With RPBE//rev-vdW-DF2, we obtain for the reaction Rh(MeCp)* + O* → Rh* + cyclo[C(CH3)(O)CHCHCHCH]* on Rh(100) (remark: this method puts whole depositions too far uphill; a ligand is bound by another atom than usual; an adsorbate's ring lies on the surface, and has nearly left its metal) a reaction energy (each species adsorbed separately) of 0.31 eV.